First-principles data

Q: What does HSE06 give for MgZnHfTiN4 (space group P2/m, monoclinic) (under biaxial strain of -1.2% in the (001) plane)?
A: The computed band gap is 1.7 eV.

Q: What does HSE06 give for HfPt2Se4Te2 (space group P-3m1, trigonal) (at the lattice parameters of TiPt2Se4Te2)?
A: The computed band gap is 0.0 eV.